First-principles data

Within r2SCAN+rVV10, Sr2La4P3O2 (I4/mmm) is found to have a ΔH_f of -2.04 eV per atom.
Within r2SCAN+rVV10 shifted to the HSE06 gap, C18H10F8 (#2) is found to have a refractive index at 589 nm in a direction 44° from the a axis of 1.50, a n (λ = 589 nm, E at 16° to b) of 1.81 and a refractive index at 589 nm in a direction 47° from the a axis of 3.00.
Within r2SCAN, Li2Ca (#227) is found to have an interband ε_2 at 3 eV of 0.87 and an interband ε_2 at 5 eV of 0.42.
Sr16Cu8O23 (#2) was studied in r2SCAN, where its Curie–Weiss θ equals -275 K.
Rb3MnF5 (#140) was studied in r2SCAN+U, where its ΔH_f equals -2.89 eV per atom.
Hg3HfSe2F6 (#164) was studied in r2SCAN, where its calculated band-gap energy equals 3.74 eV.
La2ZnSnSe5 (#36) was studied in r2SCAN+rVV10, where its average QTAIM charge of La equals 1.85 e, its average QTAIM charge of Zn equals 0.78 e, its average QTAIM charge of Sn equals 0.95 e and its average QTAIM charge of Se equals -1.09 e.
Na3Ga2RhO6 (#12) was studied in r2SCAN, where its convex hull distance ΔE_hull equals 0.0 meV per atom, its atomization energy per atom equals 4.44 eV per atom and its mass density equals 5.43 g/cm3.
Ag2Au2Sn (#127) was studied in HSE06, where its calculated band-gap energy equals 0.00 eV.
Within r2SCAN, Sc6IrSe2 (#189) is found to have an interband ε_2 at 0.5 eV of 59, an interband ε_2 at 0.75 eV of 36, an interband ε_2 at 1 eV of 28, an interband ε_2 at 1.25 eV of 29, an interband ε_2 at 1.5 eV of 25 and an interband ε_2 at 2 eV of 15.
Mg4IrGe (#15) was studied in r2SCAN, where its 5d orbital population per Ir atom (occupied states) equals 8.7, its occupied Ir 5d band center relative to the Fermi level equals -2.43 eV, its 4s orbital population per Ge atom (occupied states) equals 1.8, its occupied Ge 4s band center relative to the Fermi level equals -8.63 eV, its 4p orbital population per Ge atom (occupied states) equals 4.3 and its occupied Ge 4p band center relative to the Fermi level equals -2.59 eV.
Li2YCl5 (#63) was studied in r2SCAN+rVV10, where its electron DOS effective mass equals 4.5 m_0, its effective DOS N_c (T = 300 K) equals 2.4e+20 cm⁻³, its E_CB2 − E_CB1 equals 0.00 eV, its m_h* equals 1.7 m_0, its density-of-states mass m_d* for holes equals 2.4 m_0 and its effective density of states for holes at room temperature equals 9.6e+19 cm⁻³.